DFT results

Within r²SCAN, Nb3CaO8 (Cm) is found to have a ΔH_f of -2.96 eV atom⁻¹. Within r²SCAN, CaMg15Si8 (Pm) is found to have a ΔH_f of -0.16 eV atom⁻¹. NiMnSc6 (P-4) was studied in r²SCAN, where its ΔH_f equals -0.07 eV atom⁻¹. Fe2Si2O7 (Aea2) was studied in r2SCAN+U, where its ΔH_f equals -2.38 eV atom⁻¹. Within r²SCAN, BaCu3NbO5 (P-1) is found to have a ΔH_f of -1.86 eV atom⁻¹. Within r2SCAN+rVV10, Ga2Pt2Te5 (P3m1) is found to have a ΔH_f of -0.41 eV atom⁻¹. Cr7Ge (Pm-3) was studied in r²SCAN, where its ΔH_f equals 0.21 eV atom⁻¹. Within r2SCAN+rVV10, AlNi4PSe4 (P-3m1) is found to have a ΔH_f of -0.54 eV atom⁻¹.